Computed values

| crystal | case | functional | remark | result |
|---|---|---|---|---|
| HfO$_2$(-111) (monoclinic, hydroxylated, 2.3 terminal OH nm⁻² + 2.3 bridging OH nm⁻²) | surface O atom (bonded to 3 Hf, and to Ti of the adsorbate; 1.3 Å below the adsorbate-free surface's top heavy atom) beside intact adsorbed Ti(OMe)4, θ = 0.76 nm⁻² | r2SCAN on r2SCAN+rVV10 geometries | a bond of the surface opens | ground-state partial charge on O from Bader analysis -1.30 e; O Bader charge (core-hole state, incl. hole charge) -0.81 e |
| rutile TiO$_2$ | Mo replacing Ti, charge +1, spin 1/2, about Cs symmetry, nucleus: O with 1 Mo at 1.79 Å and 2 Ti at 2.15 Å, 1.79 Å from the atom with the most spin | r2SCAN on HSE06 geometries | its structure isn't quite that of the measured centre | eQV_zz/h at the ¹⁷O nucleus 0.33 MHz; site spin magnetisation (Voronoi-cell integration) -0.024 electrons |
| amorphous SiO$_2$ with 4.1 Si-CH$_3$ groups/nm² | C atom (in C11H20O2; bonded to 3 H and C; one of 6 alike) of reacted 2,2,6,6-tetramethyl-3,5-heptanedione (enol) (turned into C12H23O2 (with CH3 from the slab, on Si)), θ = 0.34 nm⁻² | r2SCAN ΔSCF on r2SCAN+rVV10 geometries | not checked against measurements; one small patch, and a learned potential made the glass; other products may be lower | core-level C 1s binding-energy shift (relative to C bonded to 3 H and C in gaseous Hthd, a mean over 6 such atoms) -1.08 eV; initial-state part of the C 1s shift (relative to C bonded to 3 H and C in gaseous Hthd, a mean over 6 such atoms) -0.40 eV; final-state (screening) part of the C 1s shift (relative to C bonded to 3 H and C in gaseous Hthd, a mean over 6 such atoms) -0.68 eV |
| CoSi$_2$(111) (bare, Si-Co-Si termination) | surface Co atom (bonded to 6 Si, and to Cl and W of the adsorbate; 0.5 Å below the adsorbate-free surface's top heavy atom) beside reacted WOCl4 (split into Cl2OW (on Co and Si), Cl (on Si) and Cl (on Co and Si)), θ = 0.91 nm⁻² | r2SCAN ΔSCF on r2SCAN+rVV10 geometries | its lab check passed, but had no case like this; other products may be lower | Co 2p3/2 binding energy shift relative to the substrate peak -0.31 eV; initial-state part of BE(Co 2p3/2) − BE(substrate Co 2p3/2) -0.01 eV; final-state relaxation term in BE(Co 2p3/2) − BE(substrate Co 2p3/2) -0.30 eV |
| CH$_2$CH$_2$OH adsorbed on Rh(111) precovered with hexafluoroacetylacetonate at 1.3 per nm² | 1.57 nm² cell, hfac: hexafluoroacetylacetonate | optB88-vdW//rev-vdW-DF2 | the same calculation in rev-vdW-DF2 missed its lab check on clean surfaces | formation energy taking CH$_4$(g), H$_2$O(g) and H$_2$(g) as reference states 0.92 eV |
| interstitial H in amorphous SnO2 | mean over sites | HSE06 | a learned potential made the glass; not checked against measurements; only 4 of 18 sites gave a value; in r2SCAN it would probably ionise first at some sites; a larger cell would probably lower r2SCAN's barrier at some sites | lowest activation energy for one-step transfer of H from metal to oxygen forming OH, charge -1 0.73 eV |
| Ge | Sn at a substitutional site complexed with an interstitial H atom, at the measured lattice, charge 0, spin 1/2, about C3v symmetry, nucleus: Sn with 4 Ge at 2.60 to 2.84 Å, part of the defect and with the most spin | DD-PBE0 on HSE06 geometries | this charge is never the stable one; sensitive to the k-mesh; rough, as it's sensitive to the k-mesh; the isotropic part lacks core polarization | isotropic ¹¹⁹Sn hyperfine coupling constant A$_{iso}$ -1893 MHz; ¹¹⁹Sn dipolar hyperfine coupling T (A∥ = a$_{iso}$ + 2T) -222 MHz |
| gallium zinc oxide (amorphous, 5 Ga per 1 Zn) | Ga atom (with a share of the trapped electrons; neighbours O at 1.81, 1.98 and 2.02 Å; nearest metal Ga at 2.32 Å; 2.51 Å from the defect) at an O vacancy holding one H (charge -1; as H on metal; the missing O was bonded to 3 Ga; nearest metals Ga at 1.8 Å, Ga at 1.8 Å, Ga at 2.5 Å, Ga at 3.4 Å and Ga at 3.7 Å) | HSE06 on r2SCAN geometries | such values missed their lab check; a learned potential made the glass; metals trap two of the electrons | ⁷¹Ga C_Q -37.9 MHz; asymmetry parameter of the nuclear quadrupole interaction 0.34 |
| CH$_3$ adsorbed on Al/Ni-terminated NiAl(110) precovered with 3.0 Me-amd per nm² | 1.64 nm² cell, Me-amd: N,N'-dimethylacetamidinate | optB88-vdW//rev-vdW-DF2 | the same calculation in rev-vdW-DF2 missed its lab check on clean surfaces; the clean surface's cell may differ in width | adsorption energy difference from the bare surface (positive if weaker) 0.08 eV |
| Si–Ge bond cleavage in Si(GeH$_3$)$_2$(OH)-GeH$_3$ (a cluster model of SiGe) by aqueous F⁻ in the presence of NH$_4$⁺ | explicit solvation by 3 extra waters, 1 molar etchant in preassociated form, associative channel | PBE0-D3(BJ)/SMD//B3LYP-D4 | this method missed its lab check; the vibrations don't confirm a saddle | ΔG‡(TS1) vs. separated reactants (Si–F formation, 25 °C) 51.1 kJ mol⁻¹ |
| amorphous In-Ga-Zn-O (In:Ga:Zn = 4:2:3) | O atom (of a hydroxyl; neighbours In at 2.15 Å (which has 5 O), In at 2.34 Å (6 O), In at 2.52 Å (5 O); H at 0.978 Å; 0.98 Å from the defect) at interstitial H (charge +1; as a hydroxyl; nearest metals In at 2.6 Å, In at 2.7 Å, In at 2.8 Å, In at 2.9 Å and Ga at 3.1 Å), broadened by 1 eV, energy scale aligned to the experimental peak of ZnO | r2SCAN with half a core hole | not checked against measurements; a learned potential made the glass | O K-edge absorption cross section at the 1st of 3 peaks 0.85 Mb; maximum cross-section σ$_{max}$ of O K-edge absorption peak 2 of 3 1.22 Mb; O K-edge absorption cross section at the 3rd of 3 peaks 0.44 Mb |
| hydroxylated β-Ga2O3(010), with 5.8 terminal OH and 5.8 bridging OH per nm² | Cl atom (in Cl3Ti; bonded to Ti; one of 2 alike) of the adsorbed product of the step O-H* + TiCl4 → O-TiCl3* + HCl, coverage 0.73 per nm² | r2SCAN on r2SCAN+rVV10 geometries | the product may have lower forms | ground-state partial charge on Cl from Bader analysis -0.58 e; Cl Bader charge (core-hole state, incl. hole charge) 0.08 e; screening electrons gained by the adsorbate with the core hole (Bader count, which overstates charge transfer) 0.28 |
| gallium zinc oxide (amorphous, 1 Ga per 2 Zn) | Zn atom (bonded to 4 O at 1.87 to 2.14 Å), defect-free, melt-quenched sample 7 | LAK on r2SCAN geometries | such values missed their lab check; a learned potential made the glass; the sign means little, as η is near 1 | ⁶⁷Zn NMR quadrupolar coupling parameter C_Q -24.1 MHz |
| the gas-phase reaction MoCp2 + SiF(OH)(OSiH3)2 → MoH(OSiF(OSiH3)2)Cp2 | second reactant: a molecular model of a silanol beside a fluoride; surface modeled: silica | ωB97M-V//ωB97X-D3(BJ) | - | Eckart tunneling correction factor for the highest transition state on the singlet pathway at 100 °C 2.7; Eckart tunneling correction factor for the highest transition state on the singlet pathway at 200 °C 1.8; Eckart tunneling correction factor for the highest transition state on the singlet pathway at 300 °C 1.5; Eckart tunneling correction factor for the highest transition state on the singlet pathway at 400 °C 1.3 |
| rhombohedral AlLaO$_3$ | Ca replacing La complexed with an interstitial H atom, lowest-energy structure taken separately for each charge | DD-r2SCAN | rough, as the host's stress is far from linear; not checked against measurements | linear pressure coefficient of ε(+1/0) − E$_{VBM}$ -6 meV/GPa; pressure derivative of the (+1/0) level depth below the conduction-band minimum -2 meV/GPa |
| a regular Ge-Ge bond with added 2 F near the interface of nitrided GeO2 on Ge(001) | 1.1 Å into the Ge from interface 2 | r2SCAN | one site in one model; includes a wider rearrangement of the stack; not checked against measurements | binding energy of 2 F relative to free atoms (positive = bound), in charge state +2 before and after 8.06 eV |